Calculated properties

Formula	Symmetry	Method	Remark	Formation energy [eV/atom]
Be2Zn3Se5	R3m, rhombohedral	LAK	doubtful: it includes the strain energy of another functional's geometry	-0.84
YFCl2	C2/c, monoclinic	PET-MAD-S 1.6 (machine-learned potential)	-	-3.26
Sr3Ca2Bi2O2	P-4m2, tetragonal	r2SCAN	-	-1.93
MgLa2SnO6	R-3, rhombohedral	LDA	-	-3.13
TaAl4	I4/m, tetragonal	MACE-MPA-0 (machine-learned potential)	-	-0.23
RbCdYBr6	P312	PET-MAD-S 1.6 (machine-learned potential)	-	-1.90
Nb3Zn	Pm-3n	PBEsol	-	0.00
TiAlC2	P4/mmm, tetragonal	HSE06	-	-0.10
YCuSeTe	R-3m, rhombohedral	GAM	-	-0.73
Ca5Se4Te	I4/m	optB88-vdW	-	-2.10
AgCu2SbS4	I-42m, tetragonal	r2SCAN	-	-0.28
BaMgAu2	R-3m, rhombohedral	BEEF-vdW	-	-0.68